First-principles data

[r2SCAN+rVV10] one Mo adatom on freestanding intact graphene with the in-plane lattice expanded by 2% biaxially (remark: not checked against measurements; assumes that the spin changes freely): through-plane migration barrier across the sheet from the landing site = 6.43 eV
[HSE06+rVV10 on r2SCAN+rVV10 geometries] single Sr adatom on a defect-free, free-standing h-BN monolayer (remark: not checked against measurements): through-plane migration barrier across the sheet from the landing site = 9.73 eV
[r2SCAN+rVV10] one Ta atom on free-standing monolayer h-BN with a six-atom hole (one ring) whose 6 rim atoms each carry one H (remark: not checked against measurements; a trap on the path costs more to leave; leaving the opening costs more): through-plane migration barrier across the sheet from the landing site = 0.08 eV
[r2SCAN+rVV10] single Cr atom on S-deficient freestanding monolayer 1T-HfS₂, one S atom removed from the top surface (remark: not checked against measurements; assumes that the spin changes freely): through-sheet diffusion barrier from above, starting at the landing site = 2.07 eV, bottom-to-top penetration barrier (Eb) from the as-landed adsorbed state = 2.07 eV
[r2SCAN+rVV10] individual W atom on a free-standing 1H-WSe₂ monolayer in which O occupies one Se site of the upper Se plane (remark: not checked against measurements; the top is a crossing of two electronic states; a trap on the path costs more to leave; from below, a trap on the path costs more to leave; assumes that the spin changes freely): through-sheet diffusion barrier from above, starting at the landing site = 1.42 eV, bottom-to-top penetration barrier (Eb) from the as-landed adsorbed state = 0.16 eV
[rev-vdW-DF2 on r2SCAN+rVV10 geometries] one Mg atom on a perfect, vacancy-free 1H-WSe₂ ML sheet (freestanding) (remark: not checked against measurements): through-plane migration barrier across the sheet from the landing site = 4.26 eV
[rev-vdW-DF2 on r2SCAN+rVV10 geometries] one K atom on free-standing monolayer 1H-WSe2 with a vacancy of one W and all its six Se neighbours (remark: not checked against measurements; the empty opening is metastable; leaving the opening costs more): through-plane migration barrier across the sheet from the landing site = 0.75 eV
[RPBE on r2SCAN+rVV10 geometries] single Ag atom on free-standing 1H-MoS₂ monolayer with a double O_S substitution at one S column (remark: not checked against measurements): through-plane migration barrier across the sheet from the landing site = 6.53 eV